[rev-vdW-DF2] NbSnS2Se2 [C2/m, no. 12]: density of states within about 0.2 eV of the Fermi level = 0.396 states/eV per atom
[AM05] ScNbGe [P4/nmm]: density of states within about 0.2 eV of the Fermi level = 1.026 states/eV per atom
[HSE06 hybrid DFT] Ti3Ru2Cu [P4/mmm], (110) surface, 8.6 Å film: density of states within about 0.2 eV of the Fermi level = 0.510 states/eV per atom
[PBEsol+SOC] ZrAu2Ga [Fm-3m, no. 225], (110) surface, 7.0 Å slab (remark: doubtful): density of states within about 0.2 eV of the Fermi level = 0.687 states/eV per atom
[vdW-DF2] Pd4Cu5 [I4/mmm, no. 139]: density of states within about 0.2 eV of the Fermi level = 0.468 states/eV per atom
[rMS-RPBEl] TaRu6Ga5 [Cmmm, no. 65], (010) surface, 12.8 Å slab: density of states within about 0.2 eV of the Fermi level = 0.791 states/eV per atom
[HSE06 hybrid DFT] LaYIrGa, (010) film, about 10 Å thick (on the ordered crystal's own axes), with Al for the outermost Ga: density of states within about 0.2 eV of the Fermi level = 0.591 states/eV per atom
[r2SCAN meta-GGA] ordered Ga0.5Al0.5As [Imm2, no. 44], (100) surface, 3.7 Å slab (remark: doubtful): density of states within about 0.2 eV of the Fermi level = 0.347 states/eV per atom
[HSE06 hybrid DFT] Ir2Co [C2/m, no. 12], (100) surface, 9.3 Å slab: density of states within about 0.2 eV of the Fermi level = 0.551 states/eV per atom, spin polarisation near the Fermi level = -21.32 %, largest spin moment on one atom = 2.417 μB
[GGA-PBEsol] MoIr [P4/mmm, no. 123], (110) surface, 9.7 Å slab: density of states within about 0.2 eV of the Fermi level = 0.976 states/eV per atom
[GGA-PBEsol] Sc5ZrSb6 [C2/m, no. 12], (010) surface, 12.3 Å slab: density of states within about 0.2 eV of the Fermi level = 0.400 states/eV per atom
[r2SCAN meta-GGA] TaW4Mo [P21/m, no. 11], (001) surface, 15.5 Å slab: density of states within about 0.2 eV of the Fermi level = 0.490 states/eV per atom
[GGA-PBEsol] La2CrGa6 [Fm-3m, no. 225], (110) surface, 6.3 Å slab (remark: not the ground state): density of states within about 0.2 eV of the Fermi level = 0.587 states/eV per atom, spin polarisation near the Fermi level = 16.99 %, largest spin moment on one atom = 3.400 μB
[r2SCAN meta-GGA] NbTi2SnS8 [C2, no. 5], two-dimensional (2D) nanosheet, 1-layer slab: density of states within about 0.2 eV of the Fermi level = 0.358 states/eV per atom
[TM] Ag2Al [C2/c, no. 15], (110) surface, 8.2 Å slab (remark: doubtful: a label or description may not fit the structure that was computed): density of states within about 0.2 eV of the Fermi level = 0.258 states/eV per atom
[GGA-PBEsol] Ag5Cu [Cm, no. 8]: density of states within about 0.2 eV of the Fermi level = 0.279 states/eV per atom, shear modulus (Hill average) = 31.50 GPa, Young's modulus (Hill average) = 87.04 GPa, Poisson's ratio (Hill average) = 0.382, longitudinal speed of sound in a polycrystal = 3.957 km/s, transverse speed of sound in a polycrystal = 1.731 km/s
[AM05] Ti3Fe2Pd, film with its surfaces parallel to the (110) planes, about 8 Å thick, orientation given in the ordered crystal's axes, with ruthenium in place of the outermost iron: density of states within about 0.2 eV of the Fermi level = 0.881 states/eV per atom
[HSE03] Ti3WAl2C2 [P3m1, no. 156], (11-20) surface, 7.5 Å slab: density of states within about 0.2 eV of the Fermi level = 0.420 states/eV per atom
[r2SCAN meta-GGA] Pd2Sn [Pnma, no. 62], (010) surface, 8.7 Å slab: density of states within about 0.2 eV of the Fermi level = 0.496 states/eV per atom
[BEEF-vdW] Y2CuAl3 [P3m1], (11-20) surface, 4.4 Å film: density of states within about 0.2 eV of the Fermi level = 0.911 states/eV per atom
[r2SCAN meta-GGA] SrAu5Ga [I-4m2, no. 119]: density of states within about 0.2 eV of the Fermi level = 0.291 states/eV per atom
[HSE06 hybrid DFT] NbCo2 [P63/mmc, no. 194], (10-10) surface, 8.2 Å slab: density of states within about 0.2 eV of the Fermi level = 0.344 states/eV per atom, spin polarisation near the Fermi level = 8.16 %, largest spin moment on one atom = 2.070 μB
[r2SCAN meta-GGA] Ba2MgAu6Al, film with its surfaces parallel to the (11-20) planes, approximately 10 Å thick, indexed in the unit cell of the ordered structure: density of states within about 0.2 eV of the Fermi level = 0.378 states/eV per atom
[r2SCAN meta-GGA] CoNi, film with its surfaces parallel to the (001) planes, t_film ≈ 8 Å, surface ∥ parent {10-11}_hex, Mn replacing the outermost Co: density of states within about 0.2 eV of the Fermi level = 0.872 states/eV per atom, spin polarisation near the Fermi level = -67.33 %, largest spin moment on one atom = 3.741 μB